r2SCAN meta-GGA run on Fe3Co7 (space group C2/m), (201) surface finished: vacuum work function = 4.4 eV
r2SCAN meta-GGA run on η′-Cu6Sn5 (132) finished: vacuum work function = 4.5 eV
r2SCAN meta-GGA run on La2IrAu (100) (space group P21/m) finished: vacuum work function = 2.6 eV
r2SCAN meta-GGA run on Mo3Al8 (112) (space group C2/m) finished: vacuum work function = 4.3 eV
r2SCAN meta-GGA run on ScSnO2 (01-18) (space group R-3m) finished: vacuum work function = 3.9 eV
r2SCAN meta-GGA run on Hf2Ta2Al3 (space group P6/mmm), (11-23) surface finished: vacuum work function = 4.0 eV
r2SCAN meta-GGA run on Th2CI3 (space group C2/m), (10-1) surface finished: vacuum work function = 3.7 eV
r2SCAN+rVV10 run on In3Se2 (10-17) (space group R-3m) finished: vacuum work function = 4.6 eV
r2SCAN+rVV10 run on CaNiIn2 (041) (space group Cmcm), no spin finished: vacuum work function = 3.6 eV
r2SCAN meta-GGA run on Nb2Co21B6 (111) (space group Fm-3m) finished: vacuum work function = 4.5 eV
r2SCAN meta-GGA run on m-Nb12O29 (001) finished: vacuum work function = 3.3 eV
r2SCAN meta-GGA run on SrGaP (101) (space group Pnma) finished: vacuum work function = 2.6 eV